An O vacancy (charge +1; the missing O was bonded to 1 In, 1 Ga and 1 Zn; nearest metals Ga at 1.7 Å, In at 2.2 Å, Zn at 3.0 Å, Zn at 3.4 Å and Zn at 3.8 Å) in a-InGaZnO$_{4}$ (low density, 5.24 g/cc) was studied in LAK on r²SCAN geometries (remark: not checked against measurements; a learned potential made the glass; this form is never the stable one in HSE06), where its root-mean-square width of the entire electron spin resonance spectrum arising from indium, gallium and hydrogen hyperfine interactions equals 83.6 mT, its standard deviation of the full EPR spectrum due to In, Ga and H hyperfine splittings excluding the largest-contributing nucleus equals 44.1 mT and its spin PR (fraction of the ~170-atom supercell) equals 0.040.
An O atom (in Cl4HOSi2; bonded to H and Si; accepting an H bond from O, donating an H bond to O) of the adsorbed product of the step O-Si(SiCl3)Cl2* + H2O → O-Si(SiCl3)Cl(OH)* + HCl (earlier: Si2Cl6 binds at O-H and loses Cl as HCl; SiCl3 = trichlorosilyl) on (101) surface of α-cristobalite SiO$_{2}$ with a single-silanol density of 4.9 nm⁻² (surface coverage 0.61 nm⁻²) was studied in r²SCAN ΔSCF on r²SCAN+rVV10 geometries (remark: not checked against measurements; the product may have lower forms), where its ΔE$_{B}$(O 1s) relative to O bound to 2 H in H$_{2}$O(g) equals -1.42 eV, its initial-state component of the O 1s binding energy shift with respect to O coordinated by 2 H atoms in gaseous H$_{2}$O equals 1.00 eV and its final-state contribution to the O 1s core-level shift relative to O bonded to 2 H in gas-phase H$_{2}$O equals -2.42 eV.
the gas-phase reaction MoH2Cp2 + B(OH)(OSiH3)2 → MoH(OB(OSiH3)2)Cp2 + H2 (second reactant: a molecular model of boron's hydroxyl; surface modeled: silica) was studied in transition-state theory with Eckart tunneling on PBE0-D3(BJ)//ωB97X-D3(BJ) (remark: not checked against measurements), where its log₁₀ of the rate coefficient in cm³ molecule⁻¹ s⁻¹ at 100 °C in the high-pressure limit equals -39.7, its log₁₀ of the rate coefficient in cm³ molecule⁻¹ s⁻¹ at 200 °C in the high-pressure limit equals -34.5, its log₁₀ of the rate coefficient in cm³ molecule⁻¹ s⁻¹ at 300 °C in the high-pressure limit equals -31.1 and its log₁₀ of the rate coefficient in cm³ molecule⁻¹ s⁻¹ at 400 °C in the high-pressure limit equals -28.6.
ZnO in the NaCl (B1) structure containing 8.33% cadmium on the metal sites (cell and ions relaxed to zero stress, single Zn$_{44}$Cd$_{4}$O$_{48}$ SQS cell) was studied in DFT (PBEsol) (remark: the same calculation in r2SCAN+rVV10 missed its lab check), where its ΔE relative to wurtzite equals 213.6 meV per formula unit.
Within RPBE at r²SCAN's lattice, a H–vacancy defect pair (H$_{i}$–V$_{O}$) in zircon (ZrSiO$_{4}$) (charge -1, C1 symmetry, local vibrational mode: the highest of 2) is found to have a harmonic frequency of 1455 1/cm.
Within RPBE//rev-vdW-DF2, C$_{2}$H$_{5}$(ads) on NiAl(110) with Al/Ni termination (remark: the same calculation in rev-vdW-DF2 missed its lab check) is found to have a formation energy (reference species: CH$_{4}$(g), H$_{2}$(g)) of 2.09 eV.
the reaction tmm* → CH2C(CH)CH2* + H* on Ru(10-15) (tmm: trimethylenemethane) was studied in harmonic transition-state theory on rev-vdW-DF2 (remark: this method missed its lab check on barriers), where its log10(k$_{1}$/s⁻¹), forward step, T = 200 °C equals 8.3, its log10(k$_{1}$/s⁻¹), forward step, T = 300 °C equals 9.2, its log10(k$_{1}$/s⁻¹), forward step, T = 400 °C equals 9.8 and its log10 of the reverse rate constant in s⁻¹ at 300 °C, per site at unit coverages equals 4.6.
Within HSE06 hybrid DFT, a Ga dangling bond (backed by three N) with added H near the interface of Al2O3 on Al0.25Ga0.75N(0001) (0.8 Å into the Al$_{0.25}$Ga$_{0.75}$N from its (0001) gallium-face interface with Al$_{2}$O$_{3}$ (interface 1)) (remark: one site in one model) is found to have a net spin magnetic moment in charge state 0 of 0.00 Bohr magnetons.
H on Ge's site in diamond-cubic Ge (space group Fd-3m) (charge -3, H relaxed off the site, like an interstitial beside a vacancy, no free-carrier scattering) was studied in HSE06 (partly with r²SCAN force constants) + T-matrix and Boltzmann transport (remark: the same calculation in r2SCAN missed its lab check on dopants that give free carriers; rough, as its electronic state depends on the k-points; rough, as an atom is too loosely held to be harmonic), where its lattice heat conductivity for 1 × 10¹⁷ defects per cubic centimetre at 300 K equals 66.3 W m-1 K-1, its κ$_{L}$ at 300 K with 1 × 10¹⁸ defects/cm³ equals 64.5 W m-1 K-1, its lattice heat conductivity for 1 × 10¹⁹ defects per cubic centimeter at 300 K equals 52.9 W m-1 K-1 and its κ$_{L}$ at 300 K with 1 × 10²⁰ defects/cm³ equals 25.9 W m-1 K-1.
Within ωB97M(2)//PBE0-D3(BJ), the gas-phase reaction Ni(allyl)(hfac) → Ni(hfac) + allyl (hfac: hexafluoroacetylacetonato) (remark: not checked against measurements; far from the other functionals) is found to have a bond strength as the dissociation enthalpy at T = 298 K of 328.1 kJ mol⁻¹.
Within r²SCAN+rVV10//rev-vdW-DF2, the reaction IrCp(CO)* → Ir(CO)* + (Cp)* on Al/Ir-terminated IrAl(110) (remark: the same calculation in rev-vdW-DF2 missed its lab check) is found to have an E$_{a}$ from the adsorbed reactant of 1.09 eV.
Within scalar-relativistic Hartree-Fock, a neutral Pd atom interacting with a neutral Hg atom in vacuum (pair energy minus the sum of the isolated-atom energies, lowest state found) (remark: not checked against measurements) is found to have a potential energy of interaction with the atoms 1.5 Å apart of 38.45 eV, a potential energy of interaction with the atoms 1.6 Å apart of 25.31 eV, a potential energy of interaction with the atoms 1.8 Å apart of 10.54 eV, a potential energy of interaction with the atoms 2 Å apart of 4.137 eV, a potential energy of interaction with the atoms 2.2 Å apart of 1.462 eV and a potential energy of interaction with the atoms 2.4 Å apart of 0.412 eV.